We ran PBE0-D3(BJ)//ωB97X-D3(BJ) on the gas-phase ion-pair formation e⁻ + Cr(C2Me2)(CO)4 → Cr(C2Me2)(CO)3⁻ + CO⁺ + e⁻ (C2Me2: 2-butyne) (remark: not checked against measurements) and found that its thermochemical reaction threshold ΔE(0 K) is 13.99 eV.

When the gas-phase dissociative ionization e⁻ + TeH(SMe) → TeH + SMe⁺ (rearranged) + 2 e⁻ is calculated with ωB97M-V//ωB97X-D3(BJ) (remark: not checked against measurements), the thermochemical reaction threshold ΔE(0 K) is 9.87 eV.

When the gas-phase dissociative electron attachment e⁻ + NbF4(NHtBu) → NbF3(NHtBu) + F⁻ is calculated with r²SCAN-D4//ωB97X-D3(BJ) (remark: not checked against measurements), the thermochemical reaction threshold ΔE(0 K) is 2.15 eV.

We ran B2GP-PLYP-D3(BJ)//ωB97X-D3(BJ) on the gas-phase dissociative ionization e⁻ + Hf(SiCl3)(NMe2)3 → Hf(SiCl3)(NMe2)2⁺ (rearranged) + NMe2 + 2 e⁻ (remark: not checked against measurements) and found that its thermochemical reaction threshold ΔE(0 K) is 9.46 eV.

When the gas-phase ion-pair formation e⁻ + B(CH2Ph)Cl2 → B(CH2Ph)Cl⁺ (rearranged) + Cl⁻ + e⁻ is calculated with CCSD(T)//ωB97X-D3(BJ) (remark: not checked against measurements), the thermochemical reaction threshold ΔE(0 K) is 7.96 eV.

When the gas-phase dissociative ionization e⁻ + Si(NH2)(NMe2)3 → Si(NH2)(NMe2)2 + NMe2⁺ (rearranged) + 2 e⁻ is calculated with PBE0-D3(BJ)//ωB97X-D3(BJ) (remark: not checked against measurements), the thermochemical reaction threshold ΔE(0 K) is 9.89 eV.

When the gas-phase ion-pair formation e⁻ + PdCl2(tmeda) → PdCl(tmeda)⁺ + Cl⁻ + e⁻ (tmeda: tetramethylethylenediamine) is calculated with r²SCAN-D4//ωB97X-D3(BJ) (remark: not checked against measurements), the thermochemical reaction threshold ΔE(0 K) is 6.14 eV.

When the gas-phase dissociative electron attachment e⁻ + TaMeCl4 → TaMeCl3⁻ + Cl is calculated with CCSD(T)//ωB97X-D3(BJ) (remark: not checked against measurements; a ground state's spin is unsure), the thermochemical reaction threshold ΔE(0 K) is 2.44 eV.

We ran PBE0-D3(BJ)//ωB97X-D3(BJ) on the gas-phase dissociative ionization e⁻ + SiI(NMe2)2 → SiI(NMe2) + NMe2⁺ (rearranged) + 2 e⁻ (remark: not checked against measurements) and found that its thermochemical reaction threshold ΔE(0 K) is 7.95 eV.

When the gas-phase dissociative electron attachment e⁻ + PtCpMe3 → PtMe3⁻ + Cp is calculated with B2GP-PLYP-D3(BJ)//ωB97X-D3(BJ) (remark: not checked against measurements), the thermochemical reaction threshold ΔE(0 K) is 1.51 eV.

We ran r²SCAN-D4//ωB97X-D3(BJ) on the gas-phase dissociative electron attachment e⁻ + CoCp(NCMe) → CoCp⁻ + MeCN (NCMe: acetonitrile) (remark: not checked against measurements; a ground state's spin is unsure; a structure keeps a stray imaginary mode) and found that its thermochemical reaction threshold ΔE(0 K) is 0.98 eV.

We ran CCSD(T)//ωB97X-D3(BJ) on the gas-phase dissociative ionization e⁻ + SnMe3(SMe) → SnMe3⁺ + SMe + 2 e⁻ (remark: not checked against measurements) and found that its thermochemical reaction threshold ΔE(0 K) is 9.49 eV.

We ran B2GP-PLYP-D3(BJ)//ωB97X-D3(BJ) on the gas-phase fragmentation of GaCl2(NiPr2) into separated NiPr2⁺ (isomerized) and GaCl2⁻ ions by inelastic electron scattering (remark: not checked against measurements) and found that its thermochemical reaction threshold ΔE(0 K) is 4.82 eV.

When the gas-phase dissociative electron attachment e⁻ + NbF5(NMe3) → NbF5⁻ + NMe3 is calculated with PBE0-D3(BJ)//ωB97X-D3(BJ) (remark: not checked against measurements), the thermochemical reaction threshold ΔE(0 K) is -0.61 eV.

We ran ωB97M-V//ωB97X-D3(BJ) on the gas-phase dissociative ionization e⁻ + BMe2(tBu) → BMe(tBu) + CH3⁺ + 2 e⁻ (remark: not checked against measurements) and found that its thermochemical reaction threshold ΔE(0 K) is 14.22 eV.

We ran B2GP-PLYP-D3(BJ)//ωB97X-D3(BJ) on the gas-phase dissociative ionization e⁻ + Hf(NH2)2(NMe2) → Hf(NH2)2 + NMe2⁺ (rearranged) + 2 e⁻ (remark: not checked against measurements; the spin-orbit correction may lower a closed shell slightly too much) and found that its thermochemical reaction threshold ΔE(0 K) is 9.60 eV.